DFT results

## NaBa2Sr2SiS4 (P-4)
r²SCAN results
density: 3.56 g cm⁻³
E_hull (compound itself excluded from the hull): 46 meV/atom
atomisation energy per atom: 4.45 eV per atom

## Ni2PbV (Cmcm, #63)
r²SCAN results
ΔHf: 0.00 eV per atom

## LiPN2 (I-42d)
TASK results
theoretical TASK lowest direct band gap minus fundamental band gap: 0.89 eV

## trivanadium heptoxide (V3O7) (Cc, #9)
r2SCAN+rVV10 results
magnetic moment: 0.10 Bohr magnetons per atom

## Ca9In3O2 (C2/m, #12)
r²SCAN results
ΔHf: -1.22 eV per atom

## TaMoSb3S4 (P-1)
r2SCAN+D4 results
ΔHf: -0.68 eV per atom

## Co2Pt9 (C2/m)
r²SCAN results
average volume per atom: 14.7 Å³/atom

## Nd14O20Se (P-3)
r2SCAN+U results
remark: 4f levels left out
theoretical bandgap: 3.87 eV

## N29Ta18 (Cm, #8), spin polarization neglected
r²SCAN results
density: 9.95 g cm⁻³
atomisation energy per atom: 7.24 eV per atom
electronic DOS g(EF): 0.105 per eV per atom

## CaBi2O6 (Pnma)
a learned potential, on a structure that the potential relaxed and DFT didn't results
volume of the MLFF-optimized structure without DFT optimization: 13.44 Å³/atom
MLIP formation energy (MLIP-relaxed structure, no DFT relaxation): -1.458 eV per atom
ΔE_MLIP vs. competing phases (MLIP-relaxed, not DFT-relaxed): 24 meV/atom

## Ga4Ge6N14Zn3 (P3, #143)
r²SCAN results
ΔHf: -0.35 eV per atom

## In3Sn2Te6 (R-3m, #166)
r2SCAN+rVV10 results
ΔHf: -0.35 eV per atom

## Cs2CdInOF5 (I4mm), interstitial H
the study of a defect in HSE06 (with r2SCAN+rVV10's lattice and size correction) results
E_f(H_i⁺, EF = E_VBM) from HSE06 referenced to H2(g): -2.18 eV

## Fe3Co4Ge (P4/mmm)
r²SCAN results
magnetic moment: 1.97 Bohr magnetons per atom

## Ge5Pt5Ta4 (I-4, #82)
r²SCAN results
magnetic moment: 0.00 Bohr magnetons per atom

## Be4ZrN4 (C2/c)
HSE06 with spin-orbit coupling where it matters, averaged at 300 K, over all directions results
average hole effective mass (HSE06): 0.69 mₑ